When the (110) face of GaIn2Sb3 (C2/m, #12) (8.6 Å slab) is calculated with HISS, the computed bandgap is 0.0 eV.